[r2SCAN+rVV10] BiSnSe (Cm, #8): CIELAB lightness L* = 80, a* = 1, yellowness (b*) = -2, CIELAB chroma = 3